r2SCAN on HSE06 geometries predicts that Ag on Si's site in alpha-quartz SiO2 in P3221 (charge -2, spin 1/2, about C2 symmetry, nucleus: Ag with 4 O at 1.98 to 2.19 Å, part of the defect and with the most spin) (remark: transition-metal guests' couplings missed their lab check; the orbital term is left out, and may be large) has an isotropic ¹⁰⁷Ag hyperfine coupling a of -42.9 MHz and an axial ¹⁰⁷Ag hyperfine coupling b (A∥ = a + 2b) of -34.1 MHz.
HSE06 ΔSCF on r2SCAN+rVV10 geometries predicts that a C atom (bonded to 3 H and N; one of 4 alike) of intact adsorbed SiMe2(NMe2)2 on amorphous InGaZnO4 with 6.9 OH per nm² (coverage 0.86 per nm²) (remark: its lab check passed, but had no case like this; one small patch, and a learned potential made the glass; the surface is metastable, as it has a lower form; a bond of the surface opens) has a core-level C 1s binding energy (from the vacuum level of the adsorbate-free surface, calibrated to one measured line) of 290.61 eV.
CCSD(T)//ωB97X-D3(BJ) gives the reaction SeHI(g) + e⁻ → SeH⁺(g) + I⁻(g) + e⁻ (remark: not checked against measurements) a thermochemical threshold energy at 0 K of 8.47 eV.
RPBE//r2SCAN+rVV10 gives the etch step Cl(g) → Cl (on the site's own Si), with the surface's Si-Si and Si-Si (the named bond) parted (the first reaction of Cl• near the Si-Si back bond of (*Si)2SiCl2; once the site has reacted with 1 Cl2) on Cl-terminated Si(111) with one Cl per top-layer Si atom (1.15 nm² surface cell) (remark: not checked against measurements; an adsorbed atom starts beneath the surface; includes the strain of a crowded layer; its electronic state is in doubt; without the halogen atom's spin-orbit coupling) a reaction energy (from the separated reactants to the product) of -2.88 eV.
HSE gives O-site Cl in amorphous In-Ga mixed oxide ([In]:[Ga] = 1:5) (O site originally coordinated by four Ga atoms at 1.89, 1.93, 2.06 and 2.28 Å) (remark: a learned potential made the glass; not checked against measurements; one site in one model; includes a lasting rearrangement of the glass; a lower form of another sort isn't counted) a transition level below conduction band (+1/-1) of -0.66 eV.
transition-state theory on optB88-vdW//r2SCAN+rVV10 gives the reaction HfI4 → HfI3* + I* on a-Si3N4 with 4.3 NH2/nm² and 4.3 NH/nm² (1.16 nm² surface unit cell, gas-phase pressure of 10 Pa) (remark: r2SCAN+rVV10 missed its lab check on sticking probabilities; includes a surface proton's move; its edge-sharing tetrahedra may be unusually reactive; one patch of a glass that a learned potential made; the saddle may be that of another motion; the slab has a lower form; with estimated vibrations) a log10 of the rate constant of the reaction from the adsorbed state in s⁻¹ (250 °C) of -4.1.
optB88-vdW//rev-vdW-DF2 gives the reaction CH2NH* → CH2* + NH* on Si/Ti-terminated C54-TiSi2(131) (axes a < b < c) (remark: not checked against measurements) a reaction energy (each species adsorbed separately) of -1.05 eV.
RPBE predicts that titanium cluster containing 4 atoms, supported on copper(111) (lowest-energy structure found, unreacted with the surface) (remark: the same calculation in r2SCAN+rVV10 missed its lab check) has a binding energy per atom against isolated adatoms (positive if bound) of 0.75 eV, an energy to detach one atom as an isolated adatom of 0.91 eV, an energy per atom relative to the bulk metal of 1.11 eV, a binding energy per atom against free atoms (positive if bound) of 3.70 eV and an energy to split into adsorbed clusters of 2 and 2 atoms of 1.53 eV.
rev-vdW-DF2 on r2SCAN+rVV10 geometries predicts that one CO2 molecule in non-crystalline Si4O5N2 (one cell's permeation bottleneck, inside a 7 Si/3 N/4 O ring, center 2.2 Å from the nearest original glass atom position, tightest contact 2.42 Å from O to O) (remark: not checked against measurements; a learned potential made the glass; for the intact gas, which may also react with the glass) has a barrier to permeation (highest point of the easiest path through the glass, relative to the free gas) of 2.66 eV and a barrier to diffusion (highest point of the easiest path through the glass, relative to the lowest site) of 2.93 eV.
r2SCAN+rVV10//rev-vdW-DF2 predicts that Zn(C2H5)2* + MoF6* → Zn(C2H5)2F* + MoF5* on Mo(110) (remark: this method puts whole depositions too far uphill; an adsorbed state has a lower form, perhaps behind a barrier; a bond is so stretched that an adsorbate may be little more than its pieces) has a reaction energy (each species adsorbed separately) of -1.71 eV.
transition-state theory on rev-vdW-DF2//r2SCAN+rVV10 gives the reaction GeH4(g) + Cl* → H* + GeH3Cl(g) (exchange with a surface group; the two bonds swap partners) at a surface Ge atom on Cl-covered Ge(001)-2×1 (2.56 nm² cell) (remark: not checked against measurements) a log10 of the rate of crossing the barrier in s⁻¹ (from the gas at 1 Torr, per free site, 300 °C) of -6.5, a log10 of the rate of crossing the barrier in s⁻¹ (from the gas at 1 Torr, per free site, 400 °C) of -5.1 and a log10 of the rate of crossing the barrier in s⁻¹ (from the gas at 1 Torr, per free site, 500 °C) of -4.0.
ωB97M-V/C-PCM//B3LYP-D4 with no outer waters predicts that the aqueous equilibrium [Zn(H2O)6]²⁺ + C2O4²⁻ ⇌ [Zn(C2O4)(H2O)4] + 2 H2O (ligand, in any protonation state: oxalate) (remark: the same calculation in ωB97M-V/SMD missed its lab check) has a log10 of the binding constant at 25 °C of 18.7.
RPBE + transition-state theory with r2SCAN vibrations gives AuAl in P21/m (0.2 at.% excess Au, cell with β = 92°) (remark: the same calculation in r2SCAN missed its lab check on diffusion in compounds; a lower path may exist) a Arrhenius activation energy at 300 °C of the net-transport (not tracer) diffusivity of Al (across (001)) of 0.92 eV, a log10 of the net-transport (not tracer) diffusivity of Al in cm²/s at 100 °C (across (001)) of -15.2, a log10 of the net-transport (not tracer) diffusivity of Al in cm²/s at 300 °C (across (001)) of -10.8 and a log10 of the net-transport (not tracer) diffusivity of Al in cm²/s at 400 °C (across (001)) of -9.6.
transition-state theory on r2SCAN+rVV10 predicts that the reaction O-H* + Hf(MeCp)2Me(OMe) → O-Hf(MeCp)2(OMe)* + CH4 (Hf(MeCp)2Me(OMe) = methoxo(methyl)bis(methylcyclopentadienyl)hafnium) at a full inhibitor layer of butanethiol (bound by BuSH + OH* → C4H9S* + H2O; 3.3 per nm²) on amorphous HfO2 with 6.7 OH per nm² (1.19 nm² cell, gas at 10 Pa) (remark: not checked against measurements; a surface atom is drawn up, over an unknown barrier; an unconfirmed saddle; one patch of a glass that a learned potential made; the separated products may be too high; with estimated vibrations) has a log10 of the net rate per site in s⁻¹, ignoring competing reactions (150 °C) of -24.6, a log10 of the net rate per site in s⁻¹, ignoring competing reactions (250 °C) of -20.9 and a log10 of the net rate per site in s⁻¹, ignoring competing reactions (350 °C) of -18.3.
rev-vdW-DF2 gives RuO adsorbed on Ru(0001) precovered with 13.8 Zn per nm² (1.02 nm² cell) a net Bader charge on the adsorbate of -0.84 e, a work function change on adsorption of 0.14 eV and a highest harmonic wavenumber of the adsorbate of 552 cm-1.
ωB97M-V/SMD//B3LYP-D4 predicts that the aqueous cleavage of the Si-N bond of Si(NH2)2(OH)-NHSiH3 (a cluster model of silicon nitride) by NH2OH (by its O) (3 added explicit waters, c(etchant) = 1 mol/L, along the associative path) (remark: this method missed its lab check) has an electronic energy of the reactant complex relative to the separated reactants of -36.1 kJ/mol, an electronic energy of the first transition state relative to the separated reactants (Si-O forms) of -7.5 kJ/mol, an electronic energy of the first intermediate relative to the separated reactants (adduct) of -47.2 kJ/mol, an electronic energy of the second transition state relative to the separated reactants (H transfer) of -43.6 kJ/mol, an electronic energy of the second intermediate relative to the separated reactants (adduct) of -79.1 kJ/mol and an electronic energy of the third transition state relative to the separated reactants (2 H transfers) of -6.5 kJ/mol.
HSE gives a Ru interstitial defect (Ru_i) in trigonal tellurium (remark: a lower state may be missing; a charge may not be stable; this method missed its lab check) a highest stable charge of 2 e.
r2SCAN-D4//ωB97X-D3(BJ) gives the gas-phase dissociation TaOI → TaO + I (remark: not checked against measurements; includes a large, rough spin-orbit shift; a ground state's spin is unsure) a bond dissociation energy at 0 K of 3.22 eV.
DFT-LDA predicts that Sc-substituted polar orthorhombic Hf0.5Zr0.5O2 with Sc on 6.25% of cation sites and 1.56% of the O sites vacant to compensate it ((111)-oriented film, ε = +3% (biaxial), one Hf15Zr15Sc2O63 special quasirandom structure, monodomain, x1 along the long cell axis, x3 along P referenced to fluorite) (remark: not checked against measurements) has a piezoelectric constant e33 of -1.51 C/m², a piezoelectric constant e31 of -2.16 C/m², a piezoelectric constant e32 of -2.00 C/m², a piezoelectric constant e15 of -0.24 C/m² and a piezoelectric constant e24 of 0.98 C/m².
ωB97X-D3(BJ) predicts that the gas-phase oxidative-addition pathway from CuCl + CH3CH2I to Cu(C2H5)ClI (remark: a species has a lower, rearranged form; a species is a high-lying triplet, not what would really form) has a C-I distance (broken bond, in the product) of 4.03 Å, a C-I Mayer bond order (broken bond, in the product) of 0.00, a Cu-C distance (new bond in the product) of 2.17 Å, a Cu-C Mayer bond order (new bond in the product) of 0.46, a Cu-I distance (new bond in the product) of 2.40 Å and a Cu-I Mayer bond order (new bond in the product) of 1.03.
r2SCAN with HSE06 band edges gives a Sc dopant on a Ta site (Sc_Ta) in B-tantalum pentoxide (remark: a further charge may be stable) a highest stable charge of 0.00 e and a lowest stable charge of -2 e.
transition-state theory on ωB97M-V//PBE0-D3(BJ) gives the gas-phase reaction WCp2H2 + HF → WCp2HF + H2 (remark: not checked against measurements; the barrier from the reactants' complex may be much higher) a log10 of the rate per molecule in s⁻¹ under 100 Pa of the co-reactant (200 °C) of -15.3, a log10 of the rate per molecule in s⁻¹ under 100 Pa of the co-reactant (300 °C) of -12.0 and a log10 of the rate per molecule in s⁻¹ under 100 Pa of the co-reactant (400 °C) of -9.7.
one-shot HSE06 on r2SCAN+rVV10 orbitals and geometries predicts that a free-standing (011) slab of nonpolar orthorhombic (Pbcn) Hf0.5Zr0.5O2 with 8 cation layers (Miller indices referred to a 4.9 × 5.7 × 5.2 Å cell, alternating Hf and Zr planes, clean surface) (remark: this method missed its lab check; the k-mesh can miss a band edge) has an ionisation energy (from the bulk band edge, face with the higher vacuum level) of 8.75 eV and an ionisation energy (from the bulk band edge, face with the lower vacuum level) of 8.47 eV.
LAK on r2SCAN geometries predicts that Si3Ge (P-4m2) with Sb on 3.12% of the Ge sites (3.8×10²⁰ cm⁻³) (ordered alloy, periodic array of neutral dopants, at the undoped r2SCAN lattice, no spin-orbit coupling) (remark: not checked against measurements) has an energy of the conduction valley at 0.33 of the way from Γ to Z relative to the band edge (undoped host) of 0.156 eV and a change on doping in the energy of the conduction valley at 0.33 of the way from Γ to Z relative to the band edge of 0.036 eV.